First-principles data

| compound | space group | case | method | remark | effective diffusion activation energy along [100] at 300 °C, Si vacancy mechanism, sum of formation and migration energies [eV] | Arrhenius activation energy of Da for the Si antisite-vacancy pair at 300 °C, including defect formation and migration [eV] | effective Ea of diffusion by the divacancy mechanism at 300 °C, a direction, sum of formation and migration energies [eV] |
|---|---|---|---|---|---|---|---|
| ScSi (scandium monosilicide) | Cmcm | Sc excess of 0.2 at.% | RPBE + dilute-defect thermodynamics | the same calculation in r2SCAN missed its lab check on diffusion in compounds; a lower path may exist | 4.02 | 10.67 | 4.95 |